Simulation summary

compound & symmetry & method & result \\
\hline
Sr$_{9}$Ge$_{3}$N$_{2}$ & P$\bar{3}$m1 & r2SCAN & average atomic basin volume of strontium from Bader analysis 22.2 Å3; average atomic basin volume of germanium from Bader analysis 55.2 Å3; average atomic basin volume of nitrogen from Bader analysis 19.0 Å3 \\
Sc$_{3}$Ir$_{2}$Pt & P4/mmm & r2SCAN & average atomic basin volume of scandium from Bader analysis 9.7 Å3; average atomic basin volume of iridium from Bader analysis 24.2 Å3; average atomic basin volume of platinum from Bader analysis 24.3 Å3 \\
SrAu$_{3}$Si & I4mm & r2SCAN & average atomic basin volume of strontium from Bader analysis 18.3 Å3; average atomic basin volume of gold from Bader analysis 25.0 Å3; average atomic basin volume of silicon from Bader analysis 13.1 Å3 \\
UNi$_{2}$B$_{2}$C & I4/mmm & r2SCAN & average atomic basin volume of uranium from Bader analysis 17.6 Å3; average atomic basin volume of nickel from Bader analysis 11.3 Å3; average atomic basin volume of boron from Bader analysis 6.4 Å3; average atomic basin volume of carbon from Bader analysis 11.7 Å3 \\
Bi$_{2}$F$_{7}$ & P2$_{1}$/m & r2SCAN+rVV10 & average atomic basin volume of bismuth from Bader analysis 15.9 Å3; average atomic basin volume of fluorine from Bader analysis 14.2 Å3 \\
Fr2PtCl6 & Fm-3m & r2SCAN+rVV10 & average atomic basin volume of francium from Bader analysis 39.1 Å3; average atomic basin volume of platinum from Bader analysis 14.2 Å3; average atomic basin volume of chlorine from Bader analysis 29.7 Å3 \\
BaPdAl$_{2}$ & Cmcm & r2SCAN & average atomic basin volume of barium from Bader analysis 29.4 Å3; average atomic basin volume of palladium from Bader analysis 33.7 Å3; average atomic basin volume of aluminum from Bader analysis 17.8 Å3 \\
Pd$_{8}$AuSi$_{2}$ & P1 & r2SCAN & average atomic basin volume of palladium from Bader analysis 15.9 Å3; average atomic basin volume of gold from Bader analysis 18.4 Å3; average atomic basin volume of silicon from Bader analysis 10.2 Å3 \\
VMn$_{6}$Ga$_{3}$ & P2$_{1}$/m & r2SCAN & average atomic basin volume of vanadium from Bader analysis 12.2 Å3; average atomic basin volume of manganese from Bader analysis 13.6 Å3; average atomic basin volume of gallium from Bader analysis 16.8 Å3 \\
Sc2Ti4Al3N3 & C2/c & r2SCAN & average atomic basin volume of scandium from Bader analysis 11.0 Å3; average atomic basin volume of titanium from Bader analysis 10.3 Å3; average atomic basin volume of aluminum from Bader analysis 22.7 Å3; average atomic basin volume of nitrogen from Bader analysis 12.2 Å3 \\
Ti12InSn3 & Pmmm & r2SCAN & average atomic basin volume of titanium from Bader analysis 14.9 Å3; average atomic basin volume of indium from Bader analysis 27.5 Å3; average atomic basin volume of tin from Bader analysis 29.1 Å3 \\
Cs2U(BO3)2 & R-3m & r2SCAN+U & average atomic basin volume of cesium from Bader analysis 32.3 Å3; average atomic basin volume of uranium from Bader analysis 17.3 Å3; average atomic basin volume of boron from Bader analysis 1.8 Å3; average atomic basin volume of oxygen from Bader analysis 16.8 Å3 \\
hexagonal delafossite silver ferrite & - & r2SCAN+U & average atomic basin volume of silver from Bader analysis 18.4 Å3; average atomic basin volume of iron from Bader analysis 7.6 Å3; average atomic basin volume of oxygen from Bader analysis 12.0 Å3 \\
C15 PuNi$_{2}$ & - & r2SCAN & average atomic basin volume of plutonium from Bader analysis 18.6 Å3; average atomic basin volume of nickel from Bader analysis 13.0 Å3 \\
Ag$_{6}$Au$_{5}$Ga & Immm & r2SCAN & average atomic basin volume of silver from Bader analysis 16.1 Å3; average atomic basin volume of gold from Bader analysis 19.3 Å3; average atomic basin volume of gallium from Bader analysis 14.3 Å3 \\
Mg$_{6}$PtAu$_{2}$ & Immm & r2SCAN & average atomic basin volume of magnesium from Bader analysis 7.5 Å3; average atomic basin volume of platinum from Bader analysis 49.9 Å3; average atomic basin volume of gold from Bader analysis 48.2 Å3 \\
LiAg$_{2}$NpS$_{4}$ & P2/m & r2SCAN & average atomic basin volume of lithium from Bader analysis 3.7 Å3; average atomic basin volume of silver from Bader analysis 18.0 Å3; average atomic basin volume of neptunium from Bader analysis 18.2 Å3; average atomic basin volume of sulfur from Bader analysis 24.8 Å3 \\
EuYbSn & P6$_{3}$/mmc & r2SCAN & average atomic basin volume of europium from Bader analysis 24.0 Å3; average atomic basin volume of ytterbium from Bader analysis 20.2 Å3; average atomic basin volume of tin from Bader analysis 46.2 Å3 \\
Ba3Mg2In9 & Immm & r2SCAN & average atomic basin volume of barium from Bader analysis 28.8 Å3; average atomic basin volume of magnesium from Bader analysis 10.6 Å3; average atomic basin volume of indium from Bader analysis 33.5 Å3 \\
Mg$_{2}$Ir$_{2}$Si & Immm & r2SCAN & average atomic basin volume of magnesium from Bader analysis 5.9 Å3; average atomic basin volume of iridium from Bader analysis 29.8 Å3; average atomic basin volume of silicon from Bader analysis 11.4 Å3 \\
Ba3Zn2Sb4 & C2/m & r2SCAN+rVV10 & average atomic basin volume of barium from Bader analysis 29.0 Å3; average atomic basin volume of zinc from Bader analysis 18.9 Å3; average atomic basin volume of antimony from Bader analysis 43.2 Å3 \\
HfNbAl$_{4}$ & F$\bar{4}$3m & r2SCAN & average atomic basin volume of hafnium from Bader analysis 16.3 Å3; average atomic basin volume of niobium from Bader analysis 19.5 Å3; average atomic basin volume of aluminum from Bader analysis 15.7 Å3 \\
Rb$_{2}$TcI$_{4}$Br$_{2}$ & I4/mmm & r2SCAN+rVV10 & average atomic basin volume of rubidium from Bader analysis 29.6 Å3; average atomic basin volume of technetium from Bader analysis 15.1 Å3; average atomic basin volume of iodine from Bader analysis 45.8 Å3; average atomic basin volume of bromine from Bader analysis 37.2 Å3 \\
Y$_{3}$ZnGa$_{3}$ & C2/m & r2SCAN & average atomic basin volume of yttrium from Bader analysis 17.6 Å3; average atomic basin volume of zinc from Bader analysis 20.0 Å3; average atomic basin volume of gallium from Bader analysis 27.2 Å3 \\
C20S2F14 & C2/m & r2SCAN+rVV10 & average atomic basin volume of carbon from Bader analysis 8.1 Å3; average atomic basin volume of sulfur from Bader analysis 22.2 Å3; average atomic basin volume of fluorine from Bader analysis 14.9 Å3 \\
cubic Rb$_{3}$Bi & - & r2SCAN+rVV10 & average atomic basin volume of rubidium from Bader analysis 32.8 Å3; average atomic basin volume of bismuth from Bader analysis 77.4 Å3 \\
HfRu$_{5}$Ga$_{4}$ & P4/mmm & r2SCAN & average atomic basin volume of hafnium from Bader analysis 11.9 Å3; average atomic basin volume of ruthenium from Bader analysis 17.0 Å3; average atomic basin volume of gallium from Bader analysis 11.3 Å3 \\
SrZnAsBr & R$\bar{3}$m & r2SCAN+rVV10 & average atomic basin volume of strontium from Bader analysis 18.9 Å3; average atomic basin volume of zinc from Bader analysis 15.9 Å3; average atomic basin volume of arsenic from Bader analysis 31.3 Å3; average atomic basin volume of bromine from Bader analysis 41.3 Å3 \\
C$_{10}$H$_{13}$CuN$_{3}$O$_{6}$ & P$\bar{1}$ & r2SCAN+rVV10 & average atomic basin volume of nitrogen from Bader analysis 12.6 Å3; average atomic basin volume of hydrogen from Bader analysis 4.6 Å3; average atomic basin volume of copper from Bader analysis 11.2 Å3; average atomic basin volume of carbon from Bader analysis 8.3 Å3; average atomic basin volume of oxygen from Bader analysis 16.1 Å3 \\
Pr$_{4}$Ni$_{7}$In$_{8}$ & Cmmm & r2SCAN & average atomic basin volume of praseodymium from Bader analysis 21.5 Å3; average atomic basin volume of nickel from Bader analysis 16.4 Å3; average atomic basin volume of indium from Bader analysis 22.8 Å3 \\
Sc2TaPd9 & P4/mmm & r2SCAN & average atomic basin volume of scandium from Bader analysis 9.9 Å3; average atomic basin volume of tantalum from Bader analysis 12.8 Å3; average atomic basin volume of palladium from Bader analysis 17.0 Å3 \\
AuInBi & C2/m & r2SCAN+rVV10 & average atomic basin volume of gold from Bader analysis 26.3 Å3; average atomic basin volume of indium from Bader analysis 20.9 Å3; average atomic basin volume of bismuth from Bader analysis 30.4 Å3 \\